Computed values

PET-OMAD-S (machine-learned potential) gives Hf5TiRh8In2 (P2/m) (-2.4% biaxial strain in the (100) plane) a strain energy of 14.12 meV atom⁻¹ and a mean in-plane stress σ∥ (positive = tensile) of -5.069 GPa.
MEAM (force field) gives VNi5 (Cmmm) (+3% uniaxial deformation along [001]) (remark: doubtful: it relaxed to a cell whose proportions differ from the given one's by over 8%) a strain energy of 7.004 meV atom⁻¹ and a uniaxial stress (tension positive) of 4.096 GPa.
PET-MAD-S 1.6+D3(BJ) (machine-learned potential) gives InSe (C2/m) (-1% biaxial strain in the (100) plane) (remark: doubtful: it relaxed to a cell whose proportions differ from the given one's by over 8%) a strain energy of 1.040 meV atom⁻¹ and a mean in-plane stress σ∥ (positive = tensile) of -0.600 GPa.
GFN1-xTB (tight binding) gives Pb3SnSe2Te2 (P4/mmm) (uniaxially strained by +1.5% along [110], zero transverse strain) a strain energy of 5.682 meV atom⁻¹ and a uniaxial stress (tension positive) of 4.349 GPa.